DFT results

PuIn (space group P4/mmm, No. 123), (110) surface plane, 11.0 Å film / PBEsol / electron work function 3.73 eV
Au4Cu4Ge (space group I4/mmm, No. 139), (001) surface plane, 7.5 Å film / rev-vdW-DF2 / electron work function 5.13 eV
BeHfSi (space group P6_3/mmc, No. 194), (11-20) surface plane, 9.2 Å film / HSE06 (remark: doubtful: the run may have ended in a false, metastable or unconverged electronic or spin state) / electron work function 4.75 eV
V7W2Mo2 (space group C2/m, No. 12), (001) surface plane, 11.4 Å film / r2SCAN+rVV10 / electron work function 4.25 eV
MoGeSi (space group P4/mmm, No. 123), (110) surface plane, 6.9 Å film / HSE06 / electron work function 4.24 eV
NbMo6 (space group R-3, No. 148), (10-10) surface plane, 3.4 Å film / r2SCAN / electron work function 4.38 eV
Co4Ni3 (space group Immm), (110) surface, 10.0 Å film / PBEsol / electron work function 5.18 eV
TiNi4Cu3 (space group I4/mmm, No. 139), (100) surface plane, 7.3 Å film / r2SCAN / electron work function 4.55 eV
BaMg2AuAg (space group I4mm), (100) surface, 4.5 Å film / LDA / electron work function 2.40 eV
LaIn, (110) film, about 14 Å thick, with Ga for the outermost In / r2SCAN / electron work function 2.99 eV
Pt6Zn8Al (space group R-3, No. 148), (0001) surface plane, 10.3 Å film / LDA / electron work function 4.19 eV
TaTi2SiC4 (space group P3m1), (11-20) surface, 6.5 Å film / HSE06 / electron work function 3.58 eV
Ru2CoCuAl2 (space group P4/mmm), (110) surface, 8.2 Å film / PBEsol / electron work function 4.86 eV
Sc2In2GaN5 (space group C2/m, No. 12), (100) surface plane, 18.4 Å film / r2SCAN+SOC / electron work function 5.26 eV
La2NiGaSi2 (space group Imm2, No. 44), (100) surface plane, 6.2 Å film / AM05 / electron work function 3.15 eV
KOsOBr4, Na_K center in a sheet, 1 in 4 / HSE06 (remark: doubtful: this k-mesh is coarse for a metal) / electron work function 6.79 eV